compound  space group  method  remark  mixing energy relative to CaGe$_2$O$_5$ and CaSi$_2$O$_5$ in the C2/c structure [meV atom⁻¹]
ordered CaSi$_{0.5}$Ge$_{1.5}$O$_5$  P$\bar{1}$, No. 2  DFT-HSE06  doubtful: it includes the strain energy of another functional's geometry  27.01